Computed values

wurtzite MgTe by HSEsol, of the electrons alone, at long wavelengths => optical birefringence 0.023, refractive index 2.244
β-Al2TiO5 (space group Cmcm, no. 63) by r²SCAN, of the electrons alone, at long wavelengths => optical birefringence 0.099, refractive index 1.962; vs experiment: refractive index 2.04 (orthorhombic, at 589 nm, greatest principal value)
MgCd2S3 (space group Cmc21, no. 36) by r²SCANh, of the electrons alone, at long wavelengths => optical birefringence 0.016, refractive index 2.138
orthorhombic perovskite SrZrO3 (space group Pnma, no. 62) by r²SCAN, of the electrons alone, at long wavelengths => optical birefringence 0.009, refractive index 2.061
Li3Bi2(BO3)3 (space group P21/c) by r²SCANh, of the electrons alone, at long wavelengths => optical birefringence 0.136, refractive index 1.921
adamite (Zn2(AsO4)(OH)) by r²SCANh, of the electrons alone, at long wavelengths => optical birefringence 0.041, refractive index 1.727; vs experiment: size of the birefringence 0.049 (adamite, at 589 nm), refractive index 1.742 (adamite, at 589 nm, biaxial crystal)
Li2SiO3 (space group Cmc21, no. 36) by HSE06, of the electrons alone, at long wavelengths => optical birefringence 0.022, refractive index 1.584; vs experiment: refractive index 1.604 (greatest principal value)
Sc3Ga5O12 (space group Ia-3d) by r²SCAN, of the electrons alone, at long wavelengths => optical birefringence 0.000, refractive index 2.046
CaHo2ZrN4 (space group Fmm2, no. 42) by r²SCAN, of the electrons alone, at long wavelengths => optical birefringence 0.107, refractive index 2.861
Y2CrO6 (space group I-42m) by r²SCAN+U, of the electrons alone, at long wavelengths => optical birefringence 0.025, refractive index 2.014
Sc2O3 (space group R-3c, no. 167) by PBE0, of the electrons alone, at long wavelengths => optical birefringence 0.061, refractive index 2.001; vs experiment: Sc2O3 (Ia-3): refractive index 1.91
FeSb3(PO4)6 (space group R3, no. 146) by HSE06, on the structure from r²SCAN+U, of the electrons alone, at long wavelengths => optical birefringence 0.013, refractive index 1.663